formula, space group, system, functional, remark, result
ReBr3⁻ formation by electron attachment to gas-phase ReBr4 with loss of a neutral bromine atom, -, -, CCSD(T)//ωB97X-D3(BJ), not checked against measurements; a large triples correction, minimum energy thermochemically required for the reaction at 0 K -0.09 eV
reaction of the SiGe model cluster GeH2(SiH3)-SiH3 with OH⁻ and N(CH3)4⁺ in water that breaks the Ge–Si bond, -, "3 extra explicit H2O, [preassociated etchant] = 1 M, direct route, no adduct", ωB97M-V/SMD//B3LYP-D4, this method missed its lab check, electronic energy of the reactant complex relative to the isolated reactants -28.6 kJ mol⁻¹; relative electronic energy of the bond-cleaved intermediate with a new group on the central atom (separated reactants as zero) 43.7 kJ mol⁻¹; electronic energy of the second transition state (hydrogen transfer) with respect to the isolated reactants 68.6 kJ mol⁻¹; ΔE_elec of the product complex vs. separated reactants -23.5 kJ mol⁻¹
bare Ru(0001) slab, -, "reaction RuCp2 → C10H9Ru* + H* (by C-H scission; RuCp2 = bis(cyclopentadienyl)ruthenium) at a full inhibitor layer of ethanol (bound by EtOH → C2H5O* + ½ H2; 5.7 per nm²), simulation cell cross-section 1.57 nm²", rev-vdW-DF2//r²SCAN+rVV10, "not checked against measurements; an unconfirmed saddle; the inhibitors move aside, over an unknown barrier", "transition-state energy relative to the separated reactants 0.94 eV; increase in TS energy caused by the inhibitor, relative to the uninhibited surface, each at its best site 2.66 eV"
a-HfO2/ML-WSe2, -, O atom (bonded to 5 Hf at 2.06 to 2.69 Å; 4.1 Å into the amorphous HfO2 from the interface) in a stack, HSE06 on HSE06+D3(BJ) geometries, one small model of the interface, ground-state IAO charge of O -0.81 e
bare Si(001)-2×1, -, "band of the wag of SiH2 bonded to two Ge (one mode per cell) at the reacting site after the step SiH2(g) → SiH2* (at neighbouring atoms of two dimers in one row (bare Ge and bare Ge)), supercell cross-section 2.4 nm²", DFT (PBEsol), "not checked against measurements; the product may have lower forms; rough, from few k-points", in-plane infrared intensity I_x + I_y per cell 520 km/mol
Co2(CO)8 on α-cristobalite SiO2(101) with 4.9 single silanols per nm², -, "molecular adsorption, coverage 0.61 nm⁻²", RPBE-D3//r²SCAN+rVV10, the same calculation in r2SCAN+rVV10 missed its lab check, "adsorption energy, defined as E(adsorbate/surface) − E(surface) − E(free adsorbate) -0.53 eV"
Rh(211), Fm-3m, -, rev-vdW-DF2, not checked against measurements, specific surface energy 2.75 J m⁻²
"Cu(111) surface carrying 18.2 adsorbed hydrogen atoms per nm², with no termination before adsorption", -, 0.66 nm^2 surface supercell, r²SCAN+rVV10, -, mean Bader charge on adsorbed H coordinated to 3 Cu at the fcc site -0.27 e; average distance between an added H atom in an fcc hollow and its 3 bonded Cu neighbors 1.684 Å